Computed values

OFR2 gives cubic Mn2NbGa (#225) a cell volume per atom of 13.1 A^3/atom.

r²SCAN+rVV10 gives orthorhombic Cs3Pd4Sn2 (#42) a cell volume per atom of 38.8 A^3/atom.